First-principles data

HSE06 predicts that Sb2S2Se (Immm, #71) (remark: doubtful) has an onset of strong absorption (10 per μm) of 0.866 eV, a reflectance at 589 nm of 53.46 %, a refractive index at 589 nm of 5.013, an extinction coefficient at 589 nm of 2.632, a refractive index at 193 nm of 0.917 and an extinction coefficient at 193 nm of 1.526.

PBEsol gives PuMn2 (P63/mmc, #194) a calculated band gap of 0.00 eV.